First-principles data

formula, symmetry, case, theory, result, experiment
Pb2OSe, P4/nmm, -, r²SCAN+rVV10, calculated min. direct gap 1.04 eV, -
PtNb3Hf4, #123, -, DFT (r2SCAN), ΔH_f -0.21 eV per atom, -
Ba2Nb5O9, P4/mmm, -, DFT (r2SCAN), total magnetic moment per atom 0.00 μB/atom, -
ThYLa2, #123, -, DFT (PBEsol), atomic volume 32.2 Å3/atom, -
ZnCl2, I-42d, -, r²SCAN+D4, density ρ 3.06 g/cm^3; energy above the convex hull of competing phases -694 meV/atom, density = 2.91 g/cm³ (α)
ZnNiLa, #189, -, DFT (r2SCAN), ΔH_f -0.35 eV per atom, -
Al4Au4Na, #97, temperature: 300, "PET-OMAD, anharmonic (SCPH), static frequency at 300 K, on a structure that the potential relaxed and DFT didn't", static-limit frequency of the softest q = 0 optical phonon at 300 K from SCPH with a machine-learned force field 32 cm-1, -
MgNaSb, #62, -, the Wannier-Mott model (on r²SCAN's masses and permittivity), a_exc (Wannier-Mott) 37.0 Å; Wannier-Mott exciton binding energy 0.023 eV, -
Li4CaSb2, P63/mmc, -, DFT (r2SCAN), calculated band gap 0.84 eV, -
ScICl4, #12, -, r²SCAN+rVV10, total magnetic moment per atom 0.00 μB/atom, -
CuK2As, #63, -, HSE06 with spin-orbit coupling, calculated band gap 1.83 eV, -
TiThBr8, #82, -, r²SCAN+rVV10, ΔH_f -1.51 eV per atom, -
CrSeI, #216, -, DFT (r2SCAN), electron DOS mass 0.69 m_e; smallest principal value of the conduction-band effective mass tensor 0.57 m_e; electron effective mass in the heaviest direction 0.57 m_e; energy separation to the next conduction band at the CBM 0.37 eV; hole DOS mass 8.65 m_e; hole effective mass in the lightest direction 3.61 m_e, -
TcRh2, P63/mmc, -, DFT (PBEsol), electrical resistivity of a square nanowire 8 nm wide at 300 K 11.5 uOhm cm, -
NiRe3, #194, -, DFT (r2SCAN), density ρ 18.89 g/cm^3; energy above the convex hull of competing phases -102 meV/atom; cohesive energy of the solid 6.94 eV per atom; total DOS at the Fermi energy 0.34 per eV per atom, -
AgPd2H2, #156, -, anisotropic Eliashberg theory in r²SCAN, r2SCAN superconducting critical temperature from the anisotropic Eliashberg equations 0.6 K, -